Q: What does DFT (PBEsol) give for In substituting for Al (site 2 of 2) in D022 NbAl3 (I4/mmm) (6.67% In)?
A: The D(E) averaged from about 0.4 eV below to about 0.4 eV above E_F is 0.186 states/eV per atom.

Task: estimate the r2SCAN meta-GGA result for a neutral carbon-site vacancy (next to 6 Hf) in TaHf₅C₂ (P3m1, trigonal) (32-atom cell, from the pure elements).
Answer: formation enthalpy 2.60 eV

Q: What does HSE06 hybrid DFT give for InYBi₂O₆ (Pc, monoclinic)?
A: The onset of the high-absorption region (α ≥ 10/μm) is 4.465 eV, the reflectivity R(λ = 589 nm) is 15.22 %, the n at 589 nm is 2.279, the imaginary refractive index (589 nm) is 0.000, the n at 193 nm is 2.420 and the imaginary refractive index (193 nm) is 1.424.

Task: estimate the r2SCAN meta-GGA result for AlCu₃Nb₂ (P6₃/mmc, hexagonal).
Answer: D(E) averaged from about 0.4 eV below to about 0.4 eV above E_F 0.779 states/eV per atom, spin polarization around the Fermi energy -41.67 % and largest atomic spin magnetic moment 0.625 μ_B

Q: What does PET-OMat-S (machine-learned potential) give for Ru2Ga (P21/m)?
A: The average volume per atom is 13.9 Å³ per atom.

Q: What does HISS give for a sheet of Sc₂O₂ClBr (Pmm2, orthorhombic) (3 layers) (remark: doubtful)?
A: The EA is 3.32 eV.

Task: estimate the r2SCAN meta-GGA result for Y2Sc2CSb2 (I4/mmm).
Answer: D(E) averaged from about 0.4 eV below to about 0.4 eV above E_F 0.700 states/eV per atom

Task: estimate the r2SCAN meta-GGA result for ZnMg₅Ni₄Sr₂ (Cmmm, orthorhombic).
Answer: mean bond length at the Mg site for 8-fold coordination 2.796 Å

Task: estimate the HISS result for KAs4O6Br (P6/mmm).
Answer: calculated max. energy gap near E_F 4.815 eV and calculated occupied-unoccupied gap 4.815 eV

Q: What does DFT-LDA give for Ca₆Sb₅P (P31m, trigonal)?
A: The average volume per atom is 28.9 Å³ per atom.

Task: estimate the rVV10 result for RuFe₂B₃ (R32, rhombohedral).
Answer: average volume per atom 9.0 Å³ per atom

Q: What does r2SCAN+rVV10 give for a scandium atom occupying a strontium lattice site in MgSrSi (Pnma, orthorhombic) (1 in 16) (remark: doubtful)?
A: The total spin magnetic moment of the cell is 0.499 μ_B and the largest atomic spin magnetic moment is 0.122 μ_B.

Task: estimate the DFT-LDA result for the (001) surface of CrB-type YSi (Cmcm) (11.4 Å film).
Answer: D(E) averaged from about 0.2 eV below to about 0.2 eV above E_F 0.578 states/eV per atom

Task: estimate the DFT-LDA result for TaSiP (P4/nmm).
Answer: D(E) averaged from about 0.2 eV below to about 0.2 eV above E_F 0.238 states/eV per atom

Task: estimate the WC result for VNi (P4/nmm) (remark: doubtful: it includes the strain energy of another functional's geometry).
Answer: heat of formation -0.18 eV/atom

Q: What does optB88-vdW give for a neutral Te vacancy in TaMoSe3Te (Pmm2) (24-atom cell) (remark: doubtful: the cells may differ in a second way, such as a distortion that only some of them made, so their differences needn't come from the stated change)?
A: The D(E) averaged from about 0.4 eV below to about 0.4 eV above E_F is 0.515 states/eV per atom.

Q: What does HSE06 hybrid DFT give for neutral antisite copper on the aluminum sublattice (next to 6 Al, 3 Co and 3 Cu) in Al₄CuCo (P3m1, trigonal) (24-atom cell) (remark: doubtful)?
A: The total spin magnetic moment of the cell is 6.515 μ_B.

Task: estimate the HISS result for a (101) film of Cu₃AgPd₂ (about 8 Å thick ({310} on the underlying cubic axes), with Ni for the outermost Cu).
Answer: calculated electronic band gap 0.00 eV

Task: estimate the DSH result for Cd₂Mg₂RbKCs₂Sb₄ (Fmm2, orthorhombic).
Answer: calculated electronic band gap 1.10 eV

Q: What does vdW-DF2 give for the (101̄0) face of GaCu₂AgSc₄ (R3̄m, rhombohedral) (4.0 Å film) (remark: doubtful: it includes the strain energy of another functional's geometry)?
A: The surface energy σ is 1.27 J m⁻².

Q: What does r2SCAN meta-GGA give for NiRh₂YB (P2/m, monoclinic)?
A: The lattice parameter along the a axis is 3.973 Å, the b-axis lattice constant is 4.180 Å and the c-axis lattice parameter is 4.179 Å.

Q: What does HSE06 hybrid DFT give for Sn₂InSb (I4̄2d, tetragonal) (remark: doubtful: it includes the strain energy of another functional's geometry)?
A: The heat of formation is 0.01 eV/atom.

Task: estimate the r2SCAN meta-GGA result for neutral antisite tantalum on the niobium sublattice (6-fold site) in Nb₃Ta₂C₄ (C2/m, monoclinic) (27-atom cell).
Answer: average outward breathing displacement of the defect's nearest neighbours -0.012 Å and maximum atomic displacement in the host lattice 0.012 Å

Task: estimate the DFT (PBEsol) result for a hafnium atom occupying a niobium lattice site in Al₅Rh₄Nb (P4/mmm, tetragonal) (1 in 4).
Answer: D(E) averaged from about 0.4 eV below to about 0.4 eV above E_F 0.340 states/eV per atom